Simulation summary

individual B atom on the (111) surface of Au; r2SCAN+rVV10; distance to the nearest Au atom (at the easiest hop's saddle): 1.96 Å; height above the clean surface's outermost atom (at the easiest hop's saddle): 0.66 Å; Bader charge (at the easiest hop's saddle): 0.62 e; magnitude of its Hirshfeld spin moment (at the easiest hop's saddle): 0.00 μB